Calculated properties

zinc-blende GaP (F-43m), Cd on Ga's site next to Mg on Ga's site, charge -1, spin 1/2, about Cs symmetry, nucleus: P with 3 Ga at 2.33 to 2.35 Å and 1 Mg at 2.48 Å, 3.89 Å from the atom with the most spin
functional: hybrid DFT (HSE06)
remark: the isotropic part lacks core polarization
weakest principal phosphorus-31 hyperfine coupling: 17.2 MHz
intermediate-magnitude principal value of the ³¹P hyperfine tensor: 18.5 MHz
largest-magnitude principal value of the ³¹P hyperfine tensor: 110 MHz